Computed values

| compound | symmetry | method | remark | result | experimental value |
|---|---|---|---|---|---|
| Hg3IrTm4 | P4/mmm | PBEsol, quasi-harmonic to first order | - | mean linear thermal expansion from 300 to 1000 K by PBEsol 13.2 10⁻⁶/K; mean linear thermal expansion at 300 K by PBEsol 13.0 10⁻⁶/K; mean Grüneisen parameter at 300 K by PBEsol 1.86; thermal pressure coefficient at 300 K by PBEsol 3.47 MPa/K | - |
| ZnLi2Si3 | P3m1 | DFT-r2SCAN | - | volume 15.4 Å³ per atom | - |
| AlSrGeH | P3m1 | DFT-HSE06 | - | calculated band gap 1.22 eV | - |
| vacancy-ordered double perovskite SnRb2Br6 | Fm-3m | r2SCAN+rVV10 | - | density 4.30 g/cm³; energy above competing phases -103 meV/atom; cohesive energy 2.96 eV/atom | - |
| Al2Pb4O7 | P-3m1 | DFT-r2SCAN | - | calculated band gap 2.73 eV | - |
| MoNbAgO6 | P2_1 | DFT-HSE06 | - | calculated band gap 3.46 eV | - |
| Li2CdGeO4 | Pmn21 | G0W0@r2SCAN (with r2SCAN's spin-orbit coupling added) | - | calculated least direct gap by G0W0 with spin-orbit coupling 5.20 eV; calculated excess of the least direct gap over the band gap by G0W0 with spin-orbit coupling 0.21 eV | - |
| LiNaS | P4/nmm | DFT-r2SCAN | without LO-TO splitting | highest zone-center phonon frequency 450 cm⁻¹ | - |
| Ti2W4Tc | I4/mmm | phonons alone in r2SCAN, at 300 K | - | mean free path of electrons at 300 K in r2SCAN 10.6 nm | - |
| TlPbBO3 | P3 | DFT-r2SCAN | - | net magnetic moment 0.00 μB per atom | - |
| SnHgBaS4 | Ama2 | r2SCAN+rVV10 | - | density 4.97 g/cm³; energy above competing phases 4 meV/atom; cohesive energy 3.72 eV/atom | SnHgBaS4 (β, orthorhombic): density 5.01 g/cm³ (calculated from X-ray cell) |
| ZnSrSi2O6 | C2/c | DFT-r2SCAN | - | volume 11.7 Å³ per atom | - |
| SiAsH | P3m1 | DFT-r2SCAN | - | formation energy -0.05 eV per atom | - |
| SmB2C2 | P4/mbm | DFT-r2SCAN | - | density 6.06 g/cm³; energy above competing phases -83 meV/atom; states at Fermi level 0.19 per eV per atom | - |
| Mo2ScAgO8 | P-3m1 | DFT-r2SCAN | - | formation energy -2.25 eV per atom | - |
| AlPS4 | I-4 | DFT-HSE06 | - | calculated band gap 3.38 eV | - |